We ran r2SCAN meta-GGA on an O vacancy (charge +1) in amorphous In-Ga-Zn oxide (In:Ga:Zn = 3:1:2) (remark: not checked against measurements; a learned potential made the glass; such forms are almost never the stable ones; most sites may ionize in a larger cell; some sites aren't minima in HSE06) and found that its total In, Ga and H hyperfine broadening of the ESR signal (1σ), average of 17 sites is 226.9 mT, its SD of the complete ESR hyperfine pattern from In, Ga and H (minimum of 17 sites) is 24.2 mT, its greatest overall electron spin resonance rms line width due to In, Ga and H hyperfine structure among 17 sites is 531.3 mT and its SD (1σ) of the rms width of the whole EPR hyperfine pattern (In, Ga and H nuclei, 17 sites) is 158.7 mT.
We ran LAK on r²SCAN geometries on an O vacancy (charge +1; the missing O was bonded to 1 In and 3 Zn; nearest metals In at 2.2 Å, Zn at 2.4 Å, Zn at 2.5 Å, Zn at 2.6 Å and Zn at 3.3 Å) in In-Zn-O in the amorphous phase (In:Zn at. ratio 1:2) (remark: not checked against measurements; a learned potential made the glass; the structure isn't a minimum in HSE06; it may ionize in a larger cell; this form is never the stable one in HSE06) and found that its standard deviation of the full EPR spectrum due to In, Ga and H hyperfine splittings is 377.9 mT, its overall ESR hyperfine broadening from In, Ga and H nuclei (standard deviation σ, single dominant nucleus excluded) is 4.4 mT and its spin delocalization (participation ratio, fraction of the ~160-atom cell) is 0.042.
We ran LAK on r²SCAN geometries on an O vacancy (charge +1; the missing O was bonded to 3 Ga; nearest metals Ga at 1.9 Å, Ga at 1.9 Å, Ga at 2.2 Å, Ga at 2.9 Å and Zn at 3.4 Å) in a-InGaZnO<sub>4</sub> (cooling rate 3 K/ps) (remark: not checked against measurements; a learned potential made the glass; this form is never the stable one in HSE06) and found that its standard deviation of the full EPR spectrum due to In, Ga and H hyperfine splittings is 58.0 mT, its overall ESR hyperfine broadening from In, Ga and H nuclei (standard deviation σ, single dominant nucleus excluded) is 9.5 mT and its spin delocalization (participation ratio, fraction of the ~170-atom cell) is 0.046.
When an O vacancy holding one H (charge 0; as H on metal; the missing O was bonded to 2 Ga and 1 Zn; nearest metals Zn at 1.9 Å, Ga at 2.0 Å, Ga at 2.0 Å, Zn at 2.5 Å and Ga at 3.3 Å) in Ga-Zn-O in the amorphous phase (Ga:Zn at. ratio 1:2) is calculated with HSE06 on r²SCAN geometries (remark: not checked against measurements; a learned potential made the glass; it may ionize in a larger cell; this form is never the stable one in HSE06), the standard deviation of the full EPR spectrum due to In, Ga and H hyperfine splittings is 98.8 mT, the overall ESR hyperfine broadening from In, Ga and H nuclei (standard deviation σ, single dominant nucleus excluded) is 16.8 mT and the spin delocalization (participation ratio, fraction of the ~160-atom cell) is 0.035.
When an O vacancy (charge +1; the missing O was bonded to 2 Ga and 1 Zn; nearest metals Ga at 1.9 Å, Ga at 2.0 Å, Zn at 2.5 Å, Ga at 3.0 Å and Ga at 3.2 Å) in Ga-Zn-O in the amorphous phase (Ga:Zn at. ratio 5:1) is calculated with r2SCAN meta-GGA (remark: not checked against measurements; a learned potential made the glass; this form is never the stable one in HSE06), the standard deviation of the full EPR spectrum due to In, Ga and H hyperfine splittings is 80.8 mT, the overall ESR hyperfine broadening from In, Ga and H nuclei (standard deviation σ, single dominant nucleus excluded) is 16.7 mT and the spin delocalization (participation ratio, fraction of the ~170-atom cell) is 0.039.
We ran r2SCAN meta-GGA on an O vacancy (charge +1; the missing O was bonded to 2 In and 2 Zn; nearest metals In at 2.0 Å, Zn at 2.1 Å, Zn at 2.3 Å, In at 2.8 Å and Zn at 3.2 Å) in amorphous In-Ga-Zn-O (In:Ga:Zn = 1:3:2) (remark: not checked against measurements; a learned potential made the glass; this form is never the stable one in HSE06) and found that its standard deviation of the full EPR spectrum due to In, Ga and H hyperfine splittings is 371.8 mT, its overall ESR hyperfine broadening from In, Ga and H nuclei (standard deviation σ, single dominant nucleus excluded) is 7.8 mT and its spin delocalization (participation ratio, fraction of the ~170-atom cell) is 0.040.
When an O vacancy (charge +1; the missing O was bonded to 1 In and 3 Ga; nearest metals In at 2.0 Å, Ga at 2.1 Å, Ga at 2.2 Å, Ga at 2.4 Å and Ga at 3.1 Å) in In-Ga-O in the amorphous phase (In:Ga at. ratio 1:2) is calculated with r2SCAN meta-GGA (remark: not checked against measurements; a learned potential made the glass; this form is never the stable one in HSE06), the standard deviation of the full EPR spectrum due to In, Ga and H hyperfine splittings is 499.6 mT, the overall ESR hyperfine broadening from In, Ga and H nuclei (standard deviation σ, single dominant nucleus excluded) is 19.8 mT and the spin delocalization (participation ratio, fraction of the ~180-atom cell) is 0.038.
When an O vacancy (charge +1; the missing O was bonded to 1 In and 2 Zn; nearest metals In at 1.4 Å, Zn at 2.5 Å, Zn at 2.8 Å, In at 3.0 Å and Zn at 3.2 Å) in amorphous In-Ga-Zn-O (In:Ga:Zn = 2:1:3) is calculated with HSE06 on r²SCAN geometries (remark: not checked against measurements; a learned potential made the glass; this form is never the stable one in HSE06), the standard deviation of the full EPR spectrum due to In, Ga and H hyperfine splittings is 433.0 mT, the overall ESR hyperfine broadening from In, Ga and H nuclei (standard deviation σ, single dominant nucleus excluded) is 6.5 mT and the spin delocalization (participation ratio, fraction of the ~160-atom cell) is 0.032.
When an O vacancy (charge +1; the missing O was bonded to 4 In; nearest metals In at 2.2 Å, In at 2.3 Å, In at 2.4 Å and In at 2.7 Å) in amorphous In-Ga-Zn oxide (In:Ga:Zn = 10:1:1) is calculated with LAK on r²SCAN geometries (remark: not checked against measurements; a learned potential made the glass; it may ionize in a larger cell; this form is never the stable one in HSE06), the standard deviation of the full EPR spectrum due to In, Ga and H hyperfine splittings is 235.1 mT, the overall ESR hyperfine broadening from In, Ga and H nuclei (standard deviation σ, single dominant nucleus excluded) is 68.8 mT and the spin delocalization (participation ratio, fraction of the ~180-atom cell) is 0.092.
When an O vacancy (charge +1; the missing O was bonded to 3 In and 2 Zn; nearest metals In at 2.4 Å, Zn at 2.4 Å, In at 2.5 Å, Zn at 2.5 Å and In at 2.6 Å) in amorphous In-Ga-Zn-O (In:Ga:Zn = 4:1:1) is calculated with r2SCAN meta-GGA (remark: not checked against measurements; a learned potential made the glass; it may ionize in a larger cell; this form is never the stable one in HSE06), the standard deviation of the full EPR spectrum due to In, Ga and H hyperfine splittings is 381.0 mT, the overall ESR hyperfine broadening from In, Ga and H nuclei (standard deviation σ, single dominant nucleus excluded) is 33.3 mT and the spin delocalization (participation ratio, fraction of the ~170-atom cell) is 0.053.
We ran HSE06 on r²SCAN geometries on interstitial H (charge 0; as H on metal; nearest metals Zn at 1.7 Å, Zn at 1.7 Å, In at 3.0 Å, Ga at 3.3 Å and Zn at 3.7 Å) in amorphous In-Ga-Zn oxide (In:Ga:Zn = 5:1:6) (remark: not checked against measurements; a learned potential made the glass; the structure isn't a minimum in HSE06; this form is never the stable one in HSE06) and found that its standard deviation of the full EPR spectrum due to In, Ga and H hyperfine splittings is 13.0 mT, its overall ESR hyperfine broadening from In, Ga and H nuclei (standard deviation σ, single dominant nucleus excluded) is 5.0 mT and its spin delocalization (participation ratio, fraction of the ~160-atom cell) is 0.049.
We ran r2SCAN meta-GGA on an O vacancy holding one H (charge 0; as H on metal; the missing O was bonded to 1 In, 2 Ga and 1 Zn; nearest metals Ga at 1.7 Å, Ga at 1.9 Å, Zn at 1.9 Å, In at 2.6 Å and Ga at 3.2 Å) in amorphous In-Ga-Zn-O (In:Ga:Zn = 1:3:6) (remark: not checked against measurements; a learned potential made the glass; this form is never the stable one in HSE06) and found that its standard deviation of the full EPR spectrum due to In, Ga and H hyperfine splittings is 68.4 mT, its overall ESR hyperfine broadening from In, Ga and H nuclei (standard deviation σ, single dominant nucleus excluded) is 43.0 mT and its spin delocalization (participation ratio, fraction of the ~150-atom cell) is 0.057.
We ran LAK on r²SCAN geometries on an O vacancy holding one H (charge 0; as H on metal; the missing O was bonded to 3 Ga; nearest metals Ga at 1.7 Å, Ga at 1.9 Å, Ga at 2.1 Å, Ga at 2.8 Å and Ga at 3.1 Å) in amorphous Ga2O3 (remark: not checked against measurements; a learned potential made the glass; this form is never the stable one in HSE06) and found that its standard deviation of the full EPR spectrum due to In, Ga and H hyperfine splittings is 111.7 mT, its overall ESR hyperfine broadening from In, Ga and H nuclei (standard deviation σ, single dominant nucleus excluded) is 48.6 mT and its spin delocalization (participation ratio, fraction of the ~180-atom cell) is 0.041.
We ran r2SCAN meta-GGA on an O vacancy (charge +1; the missing O was bonded to 1 Ga and 3 Zn; nearest metals Ga at 1.8 Å, Zn at 2.3 Å, Zn at 2.3 Å, Zn at 2.4 Å and Zn at 3.5 Å) in amorphous Ga-Zn oxide (Ga:Zn = 1:5) (remark: not checked against measurements; a learned potential made the glass; this form is never the stable one in HSE06) and found that its standard deviation of the full EPR spectrum due to In, Ga and H hyperfine splittings is 67.2 mT, its overall ESR hyperfine broadening from In, Ga and H nuclei (standard deviation σ, single dominant nucleus excluded) is 0.9 mT and its spin delocalization (participation ratio, fraction of the ~150-atom cell) is 0.045.
When an O vacancy (charge +1; the missing O was bonded to 2 Ga and 1 Zn; nearest metals Ga at 1.5 Å, Ga at 1.8 Å, Zn at 2.0 Å, In at 3.2 Å and Zn at 3.2 Å) in amorphous In-Ga-Zn-O (In:Ga:Zn = 1:1:2) is calculated with LAK on r²SCAN geometries (remark: not checked against measurements; a learned potential made the glass; the structure isn't a minimum in HSE06; this form is never the stable one in HSE06), the standard deviation of the full EPR spectrum due to In, Ga and H hyperfine splittings is 50.5 mT, the overall ESR hyperfine broadening from In, Ga and H nuclei (standard deviation σ, single dominant nucleus excluded) is 15.0 mT and the spin delocalization (participation ratio, fraction of the ~160-atom cell) is 0.056.
We ran HSE06 on r²SCAN geometries on an O vacancy (charge +1) in amorphous In-Ga-Zn-O (In:Ga:Zn = 3:2:1) (remark: not checked against measurements; a learned potential made the glass; such forms are almost never the stable ones; most sites may ionize in a larger cell) and found that its total In, Ga and H hyperfine broadening of the ESR signal (1σ), average of 17 sites is 204.2 mT, its SD of the complete ESR hyperfine pattern from In, Ga and H (minimum of 17 sites) is 38.4 mT, its greatest overall electron spin resonance rms line width due to In, Ga and H hyperfine structure among 17 sites is 483.5 mT and its SD (1σ) of the rms width of the whole EPR hyperfine pattern (In, Ga and H nuclei, 17 sites) is 141.1 mT.
We ran HSE06 on r²SCAN geometries on an O vacancy holding one H (charge 0; as H on metal; the missing O was bonded to 2 In, 1 Ga and 1 Zn; nearest metals In at 1.7 Å, Zn at 1.9 Å, Ga at 2.5 Å, In at 2.7 Å and Zn at 3.9 Å) in amorphous In-Ga-Zn-O (In:Ga:Zn = 1:2:1) (remark: not checked against measurements; a learned potential made the glass; this form is never the stable one in HSE06) and found that its standard deviation of the full EPR spectrum due to In, Ga and H hyperfine splittings is 333.9 mT, its overall ESR hyperfine broadening from In, Ga and H nuclei (standard deviation σ, single dominant nucleus excluded) is 23.2 mT and its spin delocalization (participation ratio, fraction of the ~170-atom cell) is 0.048.
When interstitial H (charge 0; as H on metal; nearest metals Zn at 1.8 Å, Zn at 1.9 Å, Zn at 2.4 Å, In at 2.6 Å and In at 2.9 Å) in In-Zn-O in the amorphous phase (In:Zn at. ratio 2:1) is calculated with r2SCAN meta-GGA (remark: not checked against measurements; a learned potential made the glass; the structure isn't a minimum in HSE06; this form is never the stable one in HSE06), the standard deviation of the full EPR spectrum due to In, Ga and H hyperfine splittings is 16.9 mT, the overall ESR hyperfine broadening from In, Ga and H nuclei (standard deviation σ, single dominant nucleus excluded) is 8.4 mT and the spin delocalization (participation ratio, fraction of the ~170-atom cell) is 0.042.
When an O vacancy (charge +1; the missing O was bonded to 2 Ga and 1 Zn; nearest metals Ga at 1.8 Å, Zn at 2.0 Å, Ga at 2.7 Å, Ga at 3.5 Å and Ga at 3.6 Å) in amorphous Ga-Zn oxide (Ga:Zn = 1:1) is calculated with HSE06 on r²SCAN geometries (remark: not checked against measurements; a learned potential made the glass; this form is never the stable one in HSE06), the standard deviation of the full EPR spectrum due to In, Ga and H hyperfine splittings is 109.5 mT, the overall ESR hyperfine broadening from In, Ga and H nuclei (standard deviation σ, single dominant nucleus excluded) is 1.2 mT and the spin delocalization (participation ratio, fraction of the ~160-atom cell) is 0.024.
We ran HSE06 on r²SCAN geometries on an O vacancy holding one H (charge 0; as H on metal; the missing O was bonded to 3 In and 1 Ga; nearest metals Ga at 1.6 Å, In at 2.3 Å, In at 2.5 Å, In at 3.6 Å and Ga at 3.8 Å) in amorphous In-Ga-Zn-O (In:Ga:Zn = 3:1:1) (remark: not checked against measurements; a learned potential made the glass; it may ionize in a larger cell; this form is never the stable one in HSE06) and found that its standard deviation of the full EPR spectrum due to In, Ga and H hyperfine splittings is 148.6 mT, its overall ESR hyperfine broadening from In, Ga and H nuclei (standard deviation σ, single dominant nucleus excluded) is 29.5 mT and its spin delocalization (participation ratio, fraction of the ~170-atom cell) is 0.026.
When an O vacancy (charge +1; the missing O was bonded to 1 In and 2 Ga; nearest metals Ga at 1.9 Å, In at 2.6 Å, Ga at 2.8 Å, In at 3.2 Å and Ga at 3.5 Å) in amorphous In-Ga-Zn-O (In:Ga:Zn = 2:3:1) is calculated with LAK on r²SCAN geometries (remark: not checked against measurements; a learned potential made the glass; it may ionize in a larger cell; this form is never the stable one in HSE06), the standard deviation of the full EPR spectrum due to In, Ga and H hyperfine splittings is 91.0 mT, the overall ESR hyperfine broadening from In, Ga and H nuclei (standard deviation σ, single dominant nucleus excluded) is 39.6 mT and the spin delocalization (participation ratio, fraction of the ~170-atom cell) is 0.051.
We ran HSE06 on r²SCAN geometries on an O vacancy (charge +1; the missing O was bonded to 3 Ga; nearest metals Ga at 1.5 Å, Ga at 2.4 Å, Ga at 2.7 Å, Ga at 2.8 Å and Ga at 3.1 Å) in amorphous In-Ga oxide (In:Ga = 1:5) (remark: not checked against measurements; a learned potential made the glass; it may ionize in a larger cell; this form is never the stable one in HSE06) and found that its standard deviation of the full EPR spectrum due to In, Ga and H hyperfine splittings is 150.5 mT, its overall ESR hyperfine broadening from In, Ga and H nuclei (standard deviation σ, single dominant nucleus excluded) is 37.7 mT and its spin delocalization (participation ratio, fraction of the ~180-atom cell) is 0.025.
When an O vacancy (charge +1; the missing O was bonded to 3 In and 1 Zn; nearest metals In at 2.1 Å, Zn at 2.2 Å, In at 2.2 Å, In at 2.6 Å and Ga at 3.3 Å) in amorphous In-Ga-Zn-O (In:Ga:Zn = 2:1:1) is calculated with LAK on r²SCAN geometries (remark: not checked against measurements; a learned potential made the glass; it may ionize in a larger cell; this form is never the stable one in HSE06), the standard deviation of the full EPR spectrum due to In, Ga and H hyperfine splittings is 208.8 mT, the overall ESR hyperfine broadening from In, Ga and H nuclei (standard deviation σ, single dominant nucleus excluded) is 132.6 mT and the spin delocalization (participation ratio, fraction of the ~170-atom cell) is 0.105.